Formula  Symmetry  Case  Method  Remark  Total spin moment m_s of the cell [μ_B]  Maximum atom-resolved spin moment [μ_B]
monoclinic ordered InP0.2As0.8  Cm  neutral In vacancy (site 1 of 5), 30-atom cell  LDA  -  1  0.207
monoclinic GeSi2O6  C2  neutral interstitial Cu, 36-atom cell  PBE  doubtful: the cell isn't fully relaxed  1  0.243
orthorhombic K2AgBi  Cmcm  Ge substitutional on Bi, 12.5% Ge  PBE  -  1  0.216
defect chalcopyrite zinc aluminum selenide  -  neutral Al vacancy (site 1 of 2), 35-atom cell  PBEsol  -  3  0.535
MnO  R-3m  neutral Mn vacancy, 28-atom cell  LAK  -  3  4.464
rhombohedral ordered In1.5Ga0.5O3  R3  neutral In vacancy (site 2 of 3), 40-atom cell  AM05  -  3  0.425
tetragonal InGa3Al2N6  P-4m2  Hg substitutional on In, 1 in 4  r²SCAN  doubtful  0.333  0.067
beta-silicon nitride  -  C substitutional on N (site 1 of 2), 1 in 16  SCAN  -  1  0.392